{"formula": "ligand exchange [TiO(OH)4]²⁻ + C3H6O3 → [TiO(C3H4O3)(OH)2]²⁻ + 2 H2O in water", "case": "ligand, in any protonation state: L-lactate", "xc": "ωB97M-V/SMD//B3LYP-D4 with 12 explicit outer waters", "remark": "not checked against measurements, and ωB97M-V/SMD's mean absolute error on binding constants is 2.5 log units", "common logarithm of the reaction equilibrium constant at 25 °C": 11.1, "standard reaction Gibbs energy at 25 °C [kJ mol⁻¹]": -63.2}
{"formula": "addition of C6H6O to [WO3(OH)]⁻ in water to give [WO2(C6H5O)(OH)2]⁻", "case": "ligand, in any protonation state: phenolate", "xc": "LC-ωPBE-D3(BJ)/SMD//B3LYP-D4 with no outer waters", "remark": "not checked against measurements, and ωB97M-V/SMD's mean absolute error on binding constants is 9.3 log units", "common logarithm of the reaction equilibrium constant at 25 °C": -3.8}